Simulation summary

A W atom (bonded to 1 H at 2.03 Å and 5 Se at 2.49 to 2.53 Å; bonded to the added H; 3.1 Å into the monolayer WSe2 from the other interface) at a Se vacancy with added 2 H (charge +2; 1.3 Å into the monolayer WSe2 from the interface) in a stack of a-HfO$_{2}$/1L-WSe$_{2}$ heterostructure was studied in PBEsol ΔSCF on HSE06+D3(BJ) geometries (remark: atoms' shifts narrowly missed their lab check; one small model of the interface), where its core-level W 4f binding-energy shift (relative to the same atom without the defect) equals 0.56 eV, its initial-state part of the W 4f shift (relative to the same atom without the defect) equals 0.63 eV and its final-state (screening) part of the W 4f shift (relative to the same atom without the defect) equals -0.07 eV.
Within HSE06 ΔSCF on r2SCAN geometries, a Se vacancy defect next to a Ta-for-W substitution (VSe–TaW) in 2H-WSe$_{2}$ [P6$_{3}$/mmc] (2H polytype, at the measured lattice, charge -1, atom: W with 5 Se at 2.50 to 2.54 Å and 1 Ta at 3.09 Å, 2.5 Å from the defect) (remark: such values missed their lab check, which had only other elements) is found to have a core-level W 4f binding-energy shift (relative to the perfect crystal) of -0.53 eV.
Within r2SCAN ΔSCF, a W-for-Hf substitution next to a Mg-for-Hf substitution (WHf–MgHf) in ordered Hf$_{0.5}$Zr$_{0.5}$O$_{2}$ [Pc] (polar orthorhombic phase, Hf and Zr in alternate (001) planes, charge 0, atom: W with 7 O at 1.79 to 2.22 Å, part of the defect) (remark: such values missed their lab check, which had only other elements) is found to have a core-level W 4f binding-energy shift (relative to W on Hf's site at charge +2) of -0.38 eV, an initial-state part of the W 4f shift (relative to W on Hf's site at charge +2) of -0.43 eV and a final-state (screening) part of the W 4f shift (relative to W on Hf's site at charge +2) of 0.05 eV.
Mg on Hf's site next to W on Hf's site in monoclinic HfO2 [P21/c] (charge 0, atom: W with 7 O at 1.82 to 2.22 Å, part of the defect) was studied in HSE06 ΔSCF on r2SCAN geometries (remark: such values missed their lab check, which had only other elements), where its core-level W 4f binding-energy shift (relative to W on Hf's site at charge +2) equals -0.57 eV.
Within LAK ΔSCF on r2SCAN geometries, a W atom (bonded to 2 O at 2.08 to 2.11 Å and 8 W at 2.74 to 3.40 Å; 2.4 Å from the defect's centre; in the electrode's outer plane that the polarization points towards) at an O vacancy (2.1 Å into the orthorhombic Hf0.5Zr0.5O2 from the electrode's outer plane that the polarization points towards) in a stack of orthorhombic Hf0.5Zr0.5O2 between W(001) electrodes with 6.0 more O per nm² (remark: atoms' shifts narrowly missed their lab check; one small model of the interface; the stack has a lower, rebuilt form) is found to have a core-level W 4f binding-energy shift (relative to the same atom without the defect) of -0.17 eV.
Within r2SCAN ΔSCF, a W atom (bonded to 10 W at 2.64 to 3.15 Å and 1 Hf at 3.18 Å; 3.8 Å from the defect's centre; in the electrode's outer plane) at C on O's site (1.4 Å outside the electrode's outer plane) in a stack of m-HfO$_{2}$(010) between W(110) electrodes (remark: atoms' shifts narrowly missed their lab check; one small model of the interface; atoms move off their sites) is found to have a core-level W 4f binding-energy shift (relative to the same atom without the defect) of -0.49 eV.